{"compound": "As2 Ca1 Zn2", "space_group": "P4/nmm", "method": "r²SCAN", "remark": "doubtful", "density of states within about 0.2 eV of the Fermi level [states/eV per atom]": 0.233}